Calculated properties

NiCu₄ (space group C2/m), +3% equibiaxial strain in (001) by WC → atomic volume 11.2 Å^3/atom
SbSeI (space group Pnma), +2.4% equibiaxial strain in (100) by PET-OMAD-S+D3(BJ) (machine-learned potential) → energy relative to the unstrained structure 4.517 meV atom⁻¹, mean in-plane normal stress in the tension-positive convention 1.044 GPa
Cs₄CdPb₃Br₁₂ (space group Im-3m) by LAK → atomic volume 40.7 Å^3/atom
MgZrN₂ (space group Ima2) by PET-MAD-S 1.6 (machine-learned potential) → E_f -1.09 eV/atom